formula; symmetry; case; method; result
GaSi3Se; R3m; -; HSE06+D3; density 3.62 g/cm³
GdAg4Cu4In3Ga4Se16; P-4; -; r2SCAN+rVV10; energy of formation -0.60 eV per atom
CrRhO3; R-3; elements: metals; HSE06; energy of the cheapest swap of two unlike atoms -0.27 eV
SrBi2O4; Pbam; no spin; r2SCAN+rVV10; theoretical band gap 2.23 eV